PBEsol gives an ordered In$_{0.4}$Ga$_{0.6}$Sb(100) slab in I$\bar{4}$m2 (6.7 Å thin film) (remark: doubtful) a work function of 4.5 eV. PET-OMAD-S (machine-learned potential) predicts that W$_2$OsTe$_4$ (tungsten osmium telluride) in P$\bar{1}$ has a volume of 25 Å³/atom. HSE06 gives LaCuW$_2$O$_8$ (lanthanum copper tungsten oxide) in P$\bar{1}$ a theoretical widest gap near the Fermi level of 2.901 eV and a theoretical gap between filled and empty levels of 2.901 eV. LDA predicts that the (001) facet of cubic barium tin fluoride BaSnF6 in Fm-3m, No. 225 (4.5 Å film) has a theoretical smallest direct gap of 5.489 eV. r²SCAN gives CoHfF6 in Fm-3m (remark: doubtful: the run may have ended in a false, metastable or unconverged electronic or spin state) a density of states within about 0.4 eV of the Fermi level of 0.518 states/eV per atom and a spin polarisation near the Fermi level of -100 %. HSE06 gives Ti3Se in I-4 a density of states within about 0.4 eV of the Fermi level of 0.537 states/eV per atom. r²SCAN+SOC gives a neutral titanium vacancy in intermetallic TiTaCu in P4/nmm (24-atom host supercell, chemical potentials taken from the elemental phases) (remark: doubtful: it includes the strain energy of another functional's geometry) a formation energy of 3.1 eV. HSE06 gives the (010) surface plane of Cu$_2$GeS$_3$ (copper germanium sulphide) in Imm2 (22.1 Å thin film) an ionization energy of 5.3 eV. PBEsol gives a (11-20) film of IrCo2Ni (about 8 Å thick, with Pt for the outermost Co) a mean distance to the nearest neighbour of 2.398 Å, a height between the outermost atoms of 6.671 Å and a distance from a replaced site to the nearest atom of the rest of the film of 2.493 Å. r²SCAN+D4 predicts that Li$_2$Ba$_2$SbBi in P$\bar{6}$m2 has a theoretical smallest direct gap of 1.142 eV. PBEsol gives a neutral silicon vacancy (site 4 of 6) in ordered Sn$_{0.25}$Si$_{0.75}$ in P1 (32-atom cell, Si-rich growth conditions) a formation energy of 2.2 eV. LDA predicts that a neutral bromine-on-mercury antisite in Ag$_2$HgBr$_4$ (silver tetrabromomercurate(II)) in I$\bar{4}$2m (supercell size: 35 atoms) has a net spin moment of the cell of 0.994 μB and a largest spin moment on one atom of 0.110 μB.